Computed values

When sodium incorporated on the hafnium sublattice (Na_Hf) in baddeleyite-type HfO2 (charge -2, spin 1/2, about C1 symmetry, nucleus: O with 1 O at 2.15 Å and 4 Hf at 2.19 to 2.31 Å, 2.15 Å from the atom with the most spin) is calculated with DD-PBE0 on HSE06 geometries (remark: this charge is never the stable one), the a_iso(¹⁷O) is -65.3 MHz, the ¹⁷O axial hyperfine parameter b with A∥ = a + 2b is -45.5 MHz, the ¹⁷O nuclear quadrupole coupling e²Qq/h is -4.22 MHz and the Voronoi spin population of the atom is 0.274 electrons.
When copper incorporated on the aluminum sublattice (Cu_Al) in α-Al2O3 (R-3c) (charge +1, spin 1/2, about C1 symmetry, nucleus: O with 3 Al at 1.85 to 1.97 Å and 1 Cu at 1.94 Å, 1.94 Å from the atom with the most spin) is calculated with DD-PBE0 on HSE06 geometries, the a_iso(¹⁷O) is -47.6 MHz, the ¹⁷O axial hyperfine parameter b with A∥ = a + 2b is -27.1 MHz, the ¹⁷O nuclear quadrupole coupling e²Qq/h is -5.33 MHz and the Voronoi spin population of the atom is 0.152 electrons.
When a missing oxygen atom adjacent to a missing silicon atom (v_O–v_Si) in α-quartz SiO2 (P3221) (charge -1, spin 1/2, about C1 symmetry, nucleus: O with 2 Si at 1.67 Å, part of the defect, 2.77 Å from the atom with the most spin) is calculated with DD-PBE0 on HSE06 geometries, the a_iso(¹⁷O) is 1.23 MHz, the ¹⁷O axial hyperfine parameter b with A∥ = a + 2b is -0.23 MHz, the ¹⁷O nuclear quadrupole coupling e²Qq/h is -8.22 MHz and the Voronoi spin population of the atom is -0.002 electrons.
We ran DD-PBE0 on HSE06 geometries on interstitial O in beta-Ga2O3 (C2/m) (charge -1, spin 1/2, about Ci symmetry, nucleus: O with 3 Ga at 1.81 to 1.95 Å, 4.59 Å from the atom with the most spin, mean of 2 alike) (remark: this charge is never the stable one) and found that its a_iso(¹⁷O) is -7.09 MHz, its ¹⁷O axial hyperfine parameter b with A∥ = a + 2b is -1.63 MHz, its ¹⁷O nuclear quadrupole coupling e²Qq/h is 6.48 MHz and its Voronoi spin population of the atom is 0.009 electrons.
When hydrogen at an interstitial site adjacent to hydrogen at an interstitial site (H_i–H_i) in ordered Hf0.5Zr0.5O2 (Pc) (polar orthorhombic phase, Hf and Zr in alternate (001) planes, charge -1, spin 1/2, about C1 symmetry, nucleus: O with 1 H at 2.02 Å, 2 Hf at 2.06 to 2.07 Å and 1 Zr at 2.25 Å, 2.25 Å from the atom with the most spin) is calculated with DD-PBE0 on HSE06 geometries (remark: this charge is never the stable one), the a_iso(¹⁷O) is -15.8 MHz, the ¹⁷O axial hyperfine parameter b with A∥ = a + 2b is -3.22 MHz, the ¹⁷O nuclear quadrupole coupling e²Qq/h is 1.41 MHz and the Voronoi spin population of the atom is 0.021 electrons.
When fluorine incorporated on the oxygen sublattice adjacent to nitrogen incorporated on the oxygen sublattice (F_O–N_O) in InGaZnO4 (P2/m) (Ga and Zn ordered in rows, charge +1, spin 1/2, on the O site with 2 Ga and 2 Zn at a mean 2.03 Å and the O site with 3 In and 1 Zn at a mean 2.12 Å, about Cs symmetry, nucleus: O with 1 Ga at 1.96 Å and 3 In at 2.19 to 2.24 Å, 2.81 Å from the atom with the most spin, mean of 2 alike) is calculated with DD-PBE0 on HSE06 geometries, the a_iso(¹⁷O) is -7.71 MHz, the ¹⁷O axial hyperfine parameter b with A∥ = a + 2b is -4.57 MHz, the ¹⁷O nuclear quadrupole coupling e²Qq/h is -1.39 MHz and the Voronoi spin population of the atom is 0.024 electrons.
When tin incorporated on the zinc sublattice (Sn_Zn) in B4 ZnO (charge +1, spin 1/2, about C3v symmetry, nucleus: O with 1 Sn at 2.02 Å and 3 Zn at 2.04 Å, 2.02 Å from the atom with the most spin, mean of 4 alike) is calculated with DD-PBE0 on HSE06 geometries (remark: probably depends on the cell's size), the a_iso(¹⁷O) is -136 MHz, the ¹⁷O axial hyperfine parameter b with A∥ = a + 2b is -9.28 MHz, the ¹⁷O nuclear quadrupole coupling e²Qq/h is -2.74 MHz and the Voronoi spin population of the atom is 0.074 electrons.
We ran HSE06 on hydrogen at an interstitial site adjacent to the oxygen self-interstitial (H_i–O_i) in monoclinic ZrO2 (P21/c) (charge 0, spin 1/2, about C1 symmetry, nucleus: O with 1 H at 0.97 Å and 3 Zr at 2.28 to 2.40 Å, part of the defect, 2.04 Å from the atom with the most spin) (remark: this charge is never the stable one) and found that its a_iso(¹⁷O) is -78.2 MHz, its ¹⁷O axial hyperfine parameter b with A∥ = a + 2b is -43.1 MHz, its ¹⁷O nuclear quadrupole coupling e²Qq/h is 4.52 MHz, its η is 0.82, its Voronoi spin population of the atom is 0.239 electrons and its s-orbital spin population in the atom's PAW sphere is 0.011 electrons.